ScGa₃O₆ (space group R3) by DFT (PBE) -> density 5.496 g cm⁻³, average nearest-neighbor distance ⟨d_NN⟩ 1.967 Å, lattice constant a 5.142 Å, length of lattice vector c 13.86 Å, mean Sc-site bond distance (CN = 6) 2.129 Å